Calculated properties

* Cd3HgS2Se2 (space group Pmm2), -1.5% biaxial strain in the (100) plane: PBEsol longest distance from Hg to its first shell of neighbours 2.636 Å, strain normal to the (100) plane 1.579 %
* BeCd2HgTe4 (space group Pm), -1.5% biaxial strain in the (010) plane: PBE longest distance from Hg to its first shell of neighbours 2.851 Å, strain normal to the (010) plane 1.291 %
* MnHg2Ga2 (space group Fmmm), (001)-plane biaxial strain: -3.6%: PBEsol (remark: not the ground state) longest distance from Hg to its first shell of neighbours 2.908 Å, strain normal to the (001) plane 2.276 %
* beta-mercurous molybdate, +0.8% uniaxial deformation along [001]: r2SCAN+D3(BJ) longest distance from Hg to its first shell of neighbours 2.213 Å, mean transverse strain -0.306 %
* Cd4HgSe2Te3 (space group Imm2), (100)-plane biaxial strain: +0.5%: PBEsol longest distance from Hg to its first shell of neighbours 2.810 Å, strain normal to the (100) plane -0.477 %